Q: What does DFT-PBEsol give for In₄PNSb₂ [R3m, no. 160]?
A: The volume is 26.9 Å³ per atom.

Task: estimate the DFT-r2SCAN result for AgCuCdSnS₄ [I-4, no. 82].
Answer: electron effective mass 0.08 electron masses